Relaxed structures from a DFT study of Al(CH3CH(CH2)CH3)3 adsorbed on Al/Ni-terminated NiAl(110) precovered with 1.8 dmap per nm²

They can include metastable forms and reference structures, such as a clean host or a free molecule. Learned potentials proposed many of the starting structures, and made any amorphous part.

A slab (Al56C15H36N3Ni56O3), relaxed in rev-vdW-DF2 with the first 56 atoms held:
169
Lattice="14.112 0 0 -4.704 11.6418 0 0 0 27.5" pbc="T T F"
Ni 0 0 6
Ni 7.056 0 6
Al 4.704 0.832 6
Al 11.76 0.832 6
Ni 2.352 1.663 6
Ni 9.408 1.663 6
Al 0 2.495 6
Al 7.056 2.495 6
Ni 4.704 3.326 6
Ni 11.76 3.326 6
Al 2.352 4.158 6
Al 9.408 4.158 6
Ni 0 4.989 6
Ni 7.056 4.989 6
Al -2.352 5.821 6
Al 4.704 5.821 6
Ni 2.352 6.652 6
Ni 9.408 6.652 6
Al 0 7.484 6
Al 7.056 7.484 6
Ni -2.352 8.316 6
Ni 4.704 8.316 6
Al 2.352 9.147 6
Al 9.408 9.147 6
Ni 0 9.979 6
Ni 7.056 9.979 6
Al -2.352 10.81 6
Al 4.704 10.81 6
Ni 3.528 0 8.037
Ni 10.584 0 8.037
Al 1.176 0.832 8.037
Al 8.232 0.832 8.037
Ni 5.88 1.663 8.037
Ni 12.936 1.663 8.037
Al 3.528 2.495 8.037
Al 10.584 2.495 8.037
Ni 1.176 3.326 8.037
Ni 8.232 3.326 8.037
Al -1.176 4.158 8.037
Al 5.88 4.158 8.037
Ni 3.528 4.989 8.037
Ni 10.584 4.989 8.037
Al 1.176 5.821 8.037
Al 8.232 5.821 8.037
Ni -1.176 6.652 8.037
Ni 5.88 6.652 8.037
Al 3.528 7.484 8.037
Al 10.584 7.484 8.037
Ni 1.176 8.316 8.037
Ni 8.232 8.316 8.037
Al -1.176 9.147 8.037
Al 5.88 9.147 8.037
Ni -3.528 9.979 8.037
Ni 3.528 9.979 8.037
Al 1.176 10.81 8.037
Al 8.232 10.81 8.037
Al 7.059 2.494 10.004
Ni 7.054 4.988 10.008
Ni 2.353 6.64 10.025
Al 0.001 7.468 10.043
Ni -2.35 8.306 10
Al -2.338 10.81 10.048
Al 4.692 10.807 10.026
Ni -4.692 11.638 10.033
Al 4.704 0.817 10.085
Al 11.768 0.811 10.055
Ni 2.389 1.659 10.095
Ni 9.419 1.69 10.065
Al 0.028 2.49 10.051
Ni 4.692 3.305 10.075
Ni 11.78 3.32 10.148
Al 2.358 4.151 10.057
Al 9.431 4.159 10.082
Ni -0.008 4.964 10.056
Al -2.347 5.81 10.077
Al 4.708 5.82 10.053
Ni 9.422 6.642 10.054
Al 7.061 7.488 10.062
Ni 4.726 8.323 10.053
Al 2.368 9.123 10.056
Al 9.393 9.142 10.078
Ni 0.024 9.982 10.109
Ni 2.327 11.625 10.083
Ni 7.035 9.958 10.157
Ni 5.957 1.747 11.921
Ni 8.135 3.293 11.928
Ni -3.485 9.976 11.95
Ni 5.823 11.573 11.936
Ni 3.451 0 12.011
Ni 12.984 1.677 11.954
Ni 1.219 3.308 11.991
Ni 3.532 4.983 11.982
Ni 10.594 5.07 12.026
Ni -1.135 6.607 11.982
Ni 5.869 6.705 11.983
Ni 8.249 8.224 12.006
Ni 1.169 8.271 11.974
Ni 3.595 9.952 11.985
Al 5.88 4.216 12.127
Al 1.205 5.797 12.147
Al 8.181 5.819 12.113
Al 3.513 7.469 12.124
Al -1.195 9.064 12.116
Al 1.17 0.823 12.193
Al 8.252 0.799 12.156
Al 10.646 2.337 12.196
Al 10.627 7.487 12.154
Al 1.286 10.693 12.21
Al 8.262 10.872 12.177
Al 3.563 2.53 12.374
Al -1.112 4.147 12.401
Al 5.858 9.119 12.675
O 10.26 3.557 13.485
O 7.585 9.747 13.55
O 0.303 11.581 13.464
H 6.089 2.354 14.68
H 12.419 2.042 14.849
N 3.966 2.342 14.763
N -1.303 4.127 14.759
H 11.308 5.58 14.82
H 2.824 0.586 14.856
H 0.004 2.487 14.907
C 10.323 3.681 14.896
H 5.326 3.941 14.902
H 3.007 4.207 14.945
H 0.697 4.805 14.859
H -0.535 6.09 14.899
H 5.013 6.854 14.923
H 3.595 7.937 14.904
N 5.465 8.917 14.941
H 9.931 10.101 14.896
C 0.174 11.61 14.878
H 1.932 2.794 15.03
H 9.494 8.382 14.99
C 7.797 9.728 14.976
H 3.851 10.261 14.993
H 8.178 3.636 15.117
H 8.862 5.279 15.062
H 0.61 9.502 15.147
H -1.128 9.879 15.071
H 5.434 11.041 15.057
C 5.269 2.88 15.187
H 7.143 7.703 15.208
H 5.85 0.301 15.295
C 3.782 0.958 15.261
H 10.464 2.67 15.327
C -0.991 2.778 15.263
C 2.908 3.185 15.34
C 11.493 4.584 15.26
C -0.29 5.079 15.256
C 4.6 7.789 15.328
H 7.554 10.742 15.35
C 9.022 4.258 15.445
C 9.228 9.388 15.353
C -0.155 10.232 15.45
C 4.861 10.176 15.419
C 6.809 8.709 15.517
H 5.384 2.797 16.288
H 3.707 0.982 16.369
H -1.023 2.758 16.372
H 2.973 3.195 16.447
H 11.543 4.688 16.365
H -0.261 5.068 16.364
H 4.52 7.725 16.431
H 9.344 9.421 16.449
H 9.041 4.289 16.547
H 4.812 10.187 16.526
H 6.771 8.747 16.624
H -0.195 10.27 16.551

A slab (Al56C15H36N3Ni56O3), relaxed in rev-vdW-DF2 with the first 56 atoms held:
169
Lattice="14.112 0 0 -4.704 11.6418 0 0 0 27.5" pbc="T T F"
Ni 0 0 6
Ni 7.056 0 6
Al 4.704 0.832 6
Al 11.76 0.832 6
Ni 2.352 1.663 6
Ni 9.408 1.663 6
Al 0 2.495 6
Al 7.056 2.495 6
Ni 4.704 3.326 6
Ni 11.76 3.326 6
Al 2.352 4.158 6
Al 9.408 4.158 6
Ni 0 4.989 6
Ni 7.056 4.989 6
Al -2.352 5.821 6
Al 4.704 5.821 6
Ni 2.352 6.652 6
Ni 9.408 6.652 6
Al 0 7.484 6
Al 7.056 7.484 6
Ni -2.352 8.316 6
Ni 4.704 8.316 6
Al 2.352 9.147 6
Al 9.408 9.147 6
Ni 0 9.979 6
Ni 7.056 9.979 6
Al -2.352 10.81 6
Al 4.704 10.81 6
Ni 3.528 0 8.037
Ni 10.584 0 8.037
Al 1.176 0.832 8.037
Al 8.232 0.832 8.037
Ni 5.88 1.663 8.037
Ni 12.936 1.663 8.037
Al 3.528 2.495 8.037
Al 10.584 2.495 8.037
Ni 1.176 3.326 8.037
Ni 8.232 3.326 8.037
Al -1.176 4.158 8.037
Al 5.88 4.158 8.037
Ni 3.528 4.989 8.037
Ni 10.584 4.989 8.037
Al 1.176 5.821 8.037
Al 8.232 5.821 8.037
Ni -1.176 6.652 8.037
Ni 5.88 6.652 8.037
Al 3.528 7.484 8.037
Al 10.584 7.484 8.037
Ni 1.176 8.316 8.037
Ni 8.232 8.316 8.037
Al -1.176 9.147 8.037
Al 5.88 9.147 8.037
Ni -3.528 9.979 8.037
Ni 3.528 9.979 8.037
Al 1.176 10.81 8.037
Al 8.232 10.81 8.037
Ni -0.004 0.022 10.013
Ni 2.353 1.656 10.032
Al 0.01 2.504 10.034
Al 7.049 2.495 10.041
Ni 4.696 3.321 10.012
Ni 11.762 3.311 10.026
Ni 7.051 5.004 10.001
Al 4.699 5.827 10.048
Al 11.743 5.801 10.018
Ni 9.42 6.661 10.037
Al 9.4 9.146 10.043
Al 2.378 9.165 10.041
Ni 0.013 9.991 10.019
Ni 7.044 9.986 10.04
Ni 7.073 0.014 10.062
Al 4.708 0.834 10.05
Al 11.739 0.831 10.082
Al 2.348 4.162 10.063
Al 9.41 4.159 10.051
Ni 0.018 4.994 10.088
Al -0.003 7.486 10.109
Al 7.062 7.497 10.051
Ni 4.691 8.304 10.054
Al -2.351 10.8 10.074
Al 4.695 10.811 10.078
Ni 9.382 1.646 10.155
Ni 2.354 6.667 10.167
Ni -2.375 8.296 10.153
Ni 12.998 1.675 11.941
Ni 8.18 3.349 11.921
Ni -1.283 6.534 11.914
Ni 5.886 6.643 11.948
Ni 1.28 8.389 11.947
Ni -3.607 9.98 11.94
Ni 3.551 0.028 11.978
Ni 5.879 1.69 11.964
Ni 1.173 3.302 11.966
Ni 3.546 4.993 11.953
Ni 10.587 5.043 11.984
Ni 8.278 8.305 11.981
Ni 3.523 10.008 12.017
Ni 5.891 11.54 12.009
Al 5.868 4.168 12.143
Al 8.22 5.815 12.106
Al 5.889 9.118 12.145
Al 8.242 10.8 12.146
Al 1.194 0.812 12.188
Al 3.528 2.51 12.173
Al 10.597 2.574 12.164
Al -1.201 4.114 12.196
Al -1.127 9.184 12.169
Al 1.18 10.83 12.153
Al 1.157 5.804 12.366
Al 3.585 7.484 12.474
Al 8.169 0.882 12.607
Al 10.547 7.468 12.704
O 9.945 1.384 13.499
O -2.091 8.448 13.61
O 1.035 6.221 14.097
H 3.568 5.107 14.499
H 5.687 6.394 14.65
H 8.126 3.115 14.782
H 1.564 3.64 14.849
N 3.725 7.181 14.779
H 8.131 7.987 14.845
H 5.601 8.161 14.849
H 5.673 0.522 14.917
N 7.715 1.032 14.911
H 12.32 1.34 14.862
C 10.155 1.371 14.931
H 6.417 2.686 14.906
H 8.622 5.67 14.881
H 10.306 5.1 14.951
N 10.077 7.198 14.977
C -2.062 8.671 15.031
H 6.861 11.373 14.974
H 2.011 8.371 15.079
H 3.567 9.227 15.132
H 9.385 9.204 15.116
H -0.193 9.743 15.109
H 2.086 10.785 15.055
C 3.178 5.863 15.209
C 5.15 7.208 15.162
H -0.047 7.963 15.206
H -2.642 9.591 15.237
C 11.494 0.775 15.32
C 7.42 2.431 15.274
H 10.116 2.424 15.268
C 1.652 5.772 15.273
C 9.605 5.852 15.342
H 4.418 11.166 15.251
C 6.611 0.177 15.375
H -2.092 6.577 15.446
C 9.065 8.191 15.39
C 3.046 8.309 15.433
C 8.987 0.588 15.508
C -0.641 8.831 15.531
C 1.238 4.343 15.632
C -2.738 7.452 15.634
H 0.141 4.284 15.7
H 1.309 6.434 16.1
H 3.577 5.629 16.217
H 5.249 7.097 16.261
H 11.611 0.803 16.416
H 7.463 2.563 16.374
H 9.511 5.76 16.442
H 6.52 0.216 16.478
H 8.89 8.133 16.483
H 3.073 8.211 16.536
H 8.961 0.686 16.613
H 1.668 4.032 16.599
H -0.625 8.91 16.63
H -2.87 7.569 16.729

A slab (Al56C15H36N3Ni56O3), relaxed in rev-vdW-DF2 with the first 56 atoms held:
169
Lattice="14.112 0 0 -4.704 11.6418 0 0 0 27.5" pbc="T T F"
Ni 0 0 6
Ni 7.056 0 6
Al 4.704 0.832 6
Al 11.76 0.832 6
Ni 2.352 1.663 6
Ni 9.408 1.663 6
Al 0 2.495 6
Al 7.056 2.495 6
Ni 4.704 3.326 6
Ni 11.76 3.326 6
Al 2.352 4.158 6
Al 9.408 4.158 6
Ni 0 4.989 6
Ni 7.056 4.989 6
Al -2.352 5.821 6
Al 4.704 5.821 6
Ni 2.352 6.652 6
Ni 9.408 6.652 6
Al 0 7.484 6
Al 7.056 7.484 6
Ni -2.352 8.316 6
Ni 4.704 8.316 6
Al 2.352 9.147 6
Al 9.408 9.147 6
Ni 0 9.979 6
Ni 7.056 9.979 6
Al -2.352 10.81 6
Al 4.704 10.81 6
Ni 3.528 0 8.037
Ni 10.584 0 8.037
Al 1.176 0.832 8.037
Al 8.232 0.832 8.037
Ni 5.88 1.663 8.037
Ni 12.936 1.663 8.037
Al 3.528 2.495 8.037
Al 10.584 2.495 8.037
Ni 1.176 3.326 8.037
Ni 8.232 3.326 8.037
Al -1.176 4.158 8.037
Al 5.88 4.158 8.037
Ni 3.528 4.989 8.037
Ni 10.584 4.989 8.037
Al 1.176 5.821 8.037
Al 8.232 5.821 8.037
Ni -1.176 6.652 8.037
Ni 5.88 6.652 8.037
Al 3.528 7.484 8.037
Al 10.584 7.484 8.037
Ni 1.176 8.316 8.037
Ni 8.232 8.316 8.037
Al -1.176 9.147 8.037
Al 5.88 9.147 8.037
Ni -3.528 9.979 8.037
Ni 3.528 9.979 8.037
Al 1.176 10.81 8.037
Al 8.232 10.81 8.037
Ni 0.009 -0.001 10.033
Al 0.024 2.493 10.05
Al 7.057 2.496 10.011
Ni 7.052 4.99 10.01
Ni 2.349 6.642 10.026
Al -0.002 7.47 10.044
Ni -2.353 8.309 10.001
Al -2.342 10.812 10.048
Al 4.69 10.808 10.024
Al 4.701 0.82 10.084
Al 11.767 0.813 10.054
Ni 2.385 1.662 10.096
Ni 9.417 1.693 10.065
Ni 4.689 3.307 10.076
Ni 11.777 3.324 10.145
Al 2.354 4.153 10.058
Al 9.426 4.161 10.079
Ni -0.011 4.966 10.056
Al -2.349 5.813 10.076
Al 4.706 5.821 10.052
Ni 9.42 6.644 10.05
Al 7.058 7.49 10.061
Ni 4.724 8.325 10.053
Al 2.365 9.124 10.055
Al 9.391 9.145 10.078
Ni 0.019 9.984 10.107
Ni 2.323 11.626 10.082
Ni 7.032 9.961 10.158
Ni 5.947 1.749 11.929
Ni 8.134 3.3 11.937
Ni 5.818 11.577 11.934
Ni 3.446 0.001 12.008
Ni 12.981 1.68 11.956
Ni 1.207 3.312 11.991
Ni 3.529 4.988 11.981
Ni 10.589 5.076 12.02
Ni -1.141 6.612 11.983
Ni 5.865 6.708 11.983
Ni 8.243 8.231 12.004
Ni 1.165 8.273 11.976
Ni -3.491 9.979 11.953
Ni 3.59 9.954 11.982
Al 5.877 4.218 12.126
Al 8.176 5.829 12.109
Al 3.508 7.472 12.123
Al -1.199 9.069 12.119
Al 1.166 0.825 12.192
Al 8.248 0.8 12.15
Al 10.647 2.338 12.188
Al 1.199 5.799 12.151
Al 10.621 7.491 12.155
Al 1.282 10.693 12.204
Al 8.258 10.873 12.179
Al 3.552 2.537 12.373
Al -1.125 4.15 12.399
Al 5.852 9.123 12.673
O 0.319 11.619 13.45
O 10.196 3.551 13.466
O 7.566 9.763 13.557
N 3.92 2.359 14.748
H 6.041 2.435 14.693
H 2.829 0.571 14.839
H 12.362 2.038 14.85
N -1.362 4.123 14.762
H 11.243 5.572 14.801
C 4.899 0.011 14.865
H -0.055 2.486 14.93
C 10.261 3.672 14.879
H 5.227 4.001 14.896
H 2.904 4.194 14.928
H 0.634 4.807 14.884
H -0.6 6.088 14.905
H 5.004 6.857 14.922
H 3.581 7.932 14.898
N 5.445 8.923 14.941
H 9.905 10.127 14.913
H 1.869 2.749 14.985
H 9.474 8.408 15.004
C 7.772 9.748 14.984
H 3.821 10.257 14.981
H 8.115 3.624 15.091
H 8.797 5.268 15.053
H 0.688 9.558 15.141
H -1.06 9.889 15.074
H 5.399 11.047 15.054
C 3.776 0.97 15.246
C 5.2 2.939 15.187
C 11.427 4.578 15.247
H 7.127 7.719 15.218
H 5.863 0.373 15.276
H 10.403 2.66 15.307
C -1.055 2.776 15.273
C 2.829 3.167 15.315
C -0.358 5.079 15.269
C 4.584 7.79 15.326
C 8.958 4.244 15.428
C 9.202 9.412 15.366
C 4.829 10.179 15.413
C -0.094 10.27 15.445
H 7.523 10.761 15.355
C 6.786 8.724 15.523
H 5.302 2.864 16.289
H 3.698 0.993 16.354
H -1.101 2.757 16.38
H 2.877 3.169 16.423
H 11.466 4.688 16.352
H -0.342 5.071 16.377
H 4.501 7.727 16.428
H 8.973 4.266 16.53
H 9.314 9.446 16.462
H 4.773 10.19 16.52
H -0.129 10.312 16.546
H 6.744 8.766 16.63

A slab (Al56C15H36N3Ni56O3), relaxed in rev-vdW-DF2 with the first 56 atoms held:
169
Lattice="14.112 0 0 -4.704 11.6418 0 0 0 27.5" pbc="T T F"
Ni 0 0 6
Ni 7.056 0 6
Al 4.704 0.832 6
Al 11.76 0.832 6
Ni 2.352 1.663 6
Ni 9.408 1.663 6
Al 0 2.495 6
Al 7.056 2.495 6
Ni 4.704 3.326 6
Ni 11.76 3.326 6
Al 2.352 4.158 6
Al 9.408 4.158 6
Ni 0 4.989 6
Ni 7.056 4.989 6
Al -2.352 5.821 6
Al 4.704 5.821 6
Ni 2.352 6.652 6
Ni 9.408 6.652 6
Al 0 7.484 6
Al 7.056 7.484 6
Ni -2.352 8.316 6
Ni 4.704 8.316 6
Al 2.352 9.147 6
Al 9.408 9.147 6
Ni 0 9.979 6
Ni 7.056 9.979 6
Al -2.352 10.81 6
Al 4.704 10.81 6
Ni 3.528 0 8.037
Ni 10.584 0 8.037
Al 1.176 0.832 8.037
Al 8.232 0.832 8.037
Ni 5.88 1.663 8.037
Ni 12.936 1.663 8.037
Al 3.528 2.495 8.037
Al 10.584 2.495 8.037
Ni 1.176 3.326 8.037
Ni 8.232 3.326 8.037
Al -1.176 4.158 8.037
Al 5.88 4.158 8.037
Ni 3.528 4.989 8.037
Ni 10.584 4.989 8.037
Al 1.176 5.821 8.037
Al 8.232 5.821 8.037
Ni -1.176 6.652 8.037
Ni 5.88 6.652 8.037
Al 3.528 7.484 8.037
Al 10.584 7.484 8.037
Ni 1.176 8.316 8.037
Ni 8.232 8.316 8.037
Al -1.176 9.147 8.037
Al 5.88 9.147 8.037
Ni -3.528 9.979 8.037
Ni 3.528 9.979 8.037
Al 1.176 10.81 8.037
Al 8.232 10.81 8.037
Ni 2.353 1.679 10.009
Al 7.057 2.481 10.03
Ni 4.718 3.326 10.032
Ni 0.013 5.004 10.027
Al 4.693 5.805 10.029
Ni 2.354 6.637 10.014
Ni 9.401 6.65 10.034
Ni 4.68 8.318 9.995
Al -2.352 10.815 10.034
Al 4.703 10.801 10.049
Ni 2.348 11.635 10.031
Ni 14.097 0.002 10.094
Al 4.711 0.834 10.073
Al 11.766 0.829 10.093
Ni 9.439 1.645 10.072
Al 0.02 2.516 10.05
Ni 11.754 3.312 10.076
Al 2.362 4.162 10.07
Al 9.404 4.156 10.067
Al -2.341 5.831 10.058
Al 0 7.488 10.051
Al 7.045 7.461 10.059
Ni -2.329 8.331 10.053
Al 2.328 9.141 10.075
Al 9.432 9.134 10.055
Ni 7.076 9.989 10.097
Ni 7.034 4.957 10.167
Ni -0.017 9.969 10.18
Ni 3.471 0.002 11.935
Ni 8.214 3.248 11.926
Ni 5.769 6.619 11.921
Ni 5.917 1.75 11.995
Ni 13.012 1.777 11.961
Ni 1.21 3.345 12.003
Ni 3.596 4.983 11.986
Ni 10.592 5.002 11.968
Ni -1.146 6.718 11.993
Ni 1.151 8.227 11.974
Ni 8.228 8.28 11.96
Ni -3.432 9.983 11.989
Ni 3.534 9.962 11.963
Ni 5.779 11.615 11.99
Al 3.545 2.486 12.125
Al -1.149 4.218 12.128
Al 10.577 7.484 12.13
Al 5.852 9.069 12.123
Al 8.203 0.806 12.173
Al 1.218 0.857 12.167
Al 1.195 5.803 12.193
Al 3.503 7.475 12.169
Al 8.349 10.693 12.18
Al 1.207 10.883 12.203
Al 10.576 2.542 12.34
Al 8.25 5.811 12.257
Al -1.174 9.144 12.73
Al 5.884 4.152 12.757
O 12.165 0.105 13.387
O 0.365 10.041 13.659
O 7.234 5.214 13.757
N 10.745 2.348 14.675
C 12.082 0.18 14.809
H 9.959 0.408 14.779
H 8.634 2.329 14.808
H 12.818 2.814 14.788
H 9.371 3.943 14.761
H 3.177 4.118 14.755
H 6.043 6.54 14.811
H 11.713 4.204 14.867
H -1.706 6.768 14.947
H 10.829 7.593 14.889
H 4.367 2.037 14.975
C 6.854 5.809 15.013
H 8.373 7.333 14.998
N -1.61 8.876 14.988
H -3.419 9.945 14.952
N 5.254 3.945 15.11
H 3.999 5.652 15.073
H 2.449 9.021 15.079
H 8.206 9.847 15.143
H 6.428 9.892 15.126
C 0.55 10.064 15.081
H 2.594 10.789 15.071
H -1.987 10.964 15.129
H 12.989 0.708 15.166
C 10.828 0.957 15.185
H 6.12 2.022 15.25
C 9.483 2.929 15.169
C 11.859 3.164 15.194
C -2.282 7.616 15.344
H 0.236 7.96 15.324
C 3.956 4.594 15.366
C -2.436 10.012 15.441
C 7.33 10.437 15.448
C 5.184 2.534 15.519
C 2.012 9.948 15.479
H 0.145 11.025 15.457
C -0.271 8.898 15.609
C 8.015 6.534 15.667
C 6.327 4.649 15.842
H 8.851 5.849 15.875
H 7.154 3.942 16.007
H 10.743 0.981 16.292
H 9.482 2.957 16.278
H 11.882 3.124 16.302
H 3.691 4.514 16.44
H -2.386 7.53 16.444
H -2.555 9.991 16.542
H 7.323 10.52 16.547
H 5.003 2.446 16.61
H 7.691 6.993 16.615
H 2.105 9.954 16.577
H -0.353 8.939 16.714
H 5.965 4.991 16.833

A slab (Al57C27H63N3Ni56O3), relaxed in rev-vdW-DF2 with the first 56 atoms held:
209
Lattice="14.112 0 0 -4.704 11.6418 0 0 0 30" pbc="T T F"
Ni 0 0 6
Ni 7.056 0 6
Al 4.704 0.832 6
Al 11.76 0.832 6
Ni 2.352 1.663 6
Ni 9.408 1.663 6
Al 0 2.495 6
Al 7.056 2.495 6
Ni 4.704 3.326 6
Ni 11.76 3.326 6
Al 2.352 4.158 6
Al 9.408 4.158 6
Ni 0 4.989 6
Ni 7.056 4.989 6
Al -2.352 5.821 6
Al 4.704 5.821 6
Ni 2.352 6.652 6
Ni 9.408 6.652 6
Al 0 7.484 6
Al 7.056 7.484 6
Ni -2.352 8.316 6
Ni 4.704 8.316 6
Al 2.352 9.147 6
Al 9.408 9.147 6
Ni 0 9.979 6
Ni 7.056 9.979 6
Al -2.352 10.81 6
Al 4.704 10.81 6
Ni 3.528 0 8.037
Ni 10.584 0 8.037
Al 1.176 0.832 8.037
Al 8.232 0.832 8.037
Ni 5.88 1.663 8.037
Ni 12.936 1.663 8.037
Al 3.528 2.495 8.037
Al 10.584 2.495 8.037
Ni 1.176 3.326 8.037
Ni 8.232 3.326 8.037
Al -1.176 4.158 8.037
Al 5.88 4.158 8.037
Ni 3.528 4.989 8.037
Ni 10.584 4.989 8.037
Al 1.176 5.821 8.037
Al 8.232 5.821 8.037
Ni -1.176 6.652 8.037
Ni 5.88 6.652 8.037
Al 3.528 7.484 8.037
Al 10.584 7.484 8.037
Ni 1.176 8.316 8.037
Ni 8.232 8.316 8.037
Al -1.176 9.147 8.037
Al 5.88 9.147 8.037
Ni -3.528 9.979 8.037
Ni 3.528 9.979 8.037
Al 1.176 10.81 8.037
Al 8.232 10.81 8.037
Al 4.719 0.832 10.032
Ni 2.356 1.625 10.041
Ni 9.421 1.637 10.045
Al -0.002 2.485 10.043
Al 7.06 2.477 10.041
Ni 4.73 3.33 10.034
Ni 11.77 3.319 10.028
Al 9.424 4.131 10.049
Al 2.36 4.154 10.042
Al 11.757 5.812 10.022
Ni 2.364 6.655 10.045
Al 9.41 9.152 10.028
Ni 7.041 9.961 10.033
Ni 2.363 11.616 10.03
Ni 0.027 0.001 10.086
Al 11.768 0.819 10.06
Ni 7.047 4.963 10.146
Al 4.713 5.816 10.077
Ni 9.374 6.637 10.052
Al 0.023 7.466 10.055
Al 7.043 7.455 10.088
Ni -2.337 8.35 10.065
Ni 4.711 8.303 10.075
Al 2.382 9.147 10.088
Ni -0.001 9.969 10.089
Al -2.342 10.808 10.082
Al 4.7 10.791 10.069
Ni 0.001 4.978 10.158
Ni 1.207 3.243 11.911
Ni 8.228 3.259 11.945
Ni -1.24 6.665 11.91
Ni 8.276 8.377 11.935
Ni 10.577 0.009 11.987
Ni 3.609 0.083 11.957
Ni 5.907 1.632 11.956
Ni 12.942 1.693 11.975
Ni 3.529 4.961 11.97
Ni 10.669 4.953 11.97
Ni 5.798 6.636 12.04
Ni 1.203 8.294 11.99
Ni -3.625 9.98 11.975
Al 3.546 2.499 12.1
Al 10.577 7.442 12.095
Ni 3.604 9.996 12.109
Al 8.198 10.825 12.143
Al 8.224 0.814 12.169
Al 10.603 2.51 12.173
Al 8.357 5.701 12.152
Al 3.514 7.47 12.215
Al -1.087 9.055 12.198
Al 5.884 9.162 12.181
Al 1.239 10.794 12.161
Al 1.197 5.804 12.258
Al 1.143 0.849 12.394
Al 5.869 4.073 12.424
Al -1.118 4.158 12.36
O -2.014 10.1 13.39
O 7.362 6.334 13.514
O 0.05 5.134 13.654
H 10.15 0.933 14.413
N 1.195 0.661 14.652
H 4.918 2.227 14.713
H 8.016 4.014 14.731
N 5.923 4.088 14.669
H 9.778 10.372 14.708
H 13.188 0.706 14.828
H 3.275 1.01 14.787
H 6.686 2.128 14.786
H -0.132 2.297 14.775
H 2.254 2.465 14.847
H 3.855 4.367 14.847
H 4.777 5.876 14.819
C -2.204 10.126 14.811
Al 4.468 10.302 14.791
C 7.429 6.08 14.915
H -0.101 6.746 14.941
H -3.154 8.187 14.923
H 6.64 8.615 14.944
H 8.518 1.255 14.966
C 0.06 5.655 15.014
H 2.196 5.911 15.004
H 9.592 5.965 15.023
H 1.045 9.276 14.951
H 1.688 11.637 15.001
C 5.814 2.693 15.137
H 7.002 10.322 15.074
C -3.468 10.903 15.144
C 9.413 0.64 15.192
C -0.049 1.276 15.17
C 2.34 1.423 15.185
C 7.207 4.608 15.197
C 4.775 4.847 15.203
H -1.394 8.162 15.219
H -1.32 10.621 15.247
H -2.042 5.342 15.32
H 8.905 7.601 15.264
H 6.627 6.668 15.383
C -2.318 8.728 15.391
C 6.276 9.55 15.403
C 8.765 6.532 15.482
H 3.126 8.203 15.521
H 11.204 2.674 15.612
C 1.429 5.417 15.62
H -1.045 3.936 15.719
H 1.656 4.341 15.663
C -1.098 5.039 15.805
C 3.033 9.276 15.78
C 1.546 9.648 15.872
C 1.35 11.161 15.934
H 0.293 11.435 16.094
H 5.771 2.665 16.242
H -3.59 10.913 16.245
H -0.028 1.296 16.277
H 2.352 1.387 16.291
H 9.651 3.242 16.256
H 7.237 4.438 16.293
H 4.796 4.853 16.31
C 10.492 2.553 16.445
C 9.998 1.106 16.538
H -2.491 8.782 16.477
H 1.481 5.84 16.633
H 8.797 6.386 16.573
H 10.884 0.483 16.763
H 3.449 9.36 16.808
H 1.929 11.594 16.764
H 11.306 6.66 17.018
H 4.981 7.701 16.986
C 6.325 9.438 16.952
H 0.933 7.897 17.054
C 0.878 8.994 17.089
H 8.475 9.101 17.109
N -1.087 5.469 17.205
H -0.186 9.271 17.176
H 8.004 10.813 17.23
H 6.687 7.319 17.344
H 10.987 2.872 17.376
H 5.621 10.172 17.384
H 8.133 1.608 17.537
C 5.89 8.066 17.485
C 7.712 9.789 17.51
C 9.02 0.974 17.707
C -2.374 5.927 17.708
H 0.493 4.18 17.753
H 11.001 5.106 17.846
H 3.964 11.582 17.839
H 1.381 9.326 18.014
C -0.495 4.494 18.11
H -1.123 3.582 18.226
H 5.684 8.115 18.566
H 7.736 9.719 18.611
H 9.484 1.298 18.653
H -2.229 6.419 18.683
H -0.368 4.946 19.106
